We ran WC on Pt3Zn3Sb2 [Pmm2, orthorhombic] (remark: doubtful: it includes the strain energy of another functional's geometry) and found that its ΔH_f is -0.19 eV atom⁻¹.

We ran SevenNet-l3i5 (machine-learned potential) on RhCo4Al7 [Pmmm, orthorhombic] and found that its ΔH_f is -0.43 eV atom⁻¹.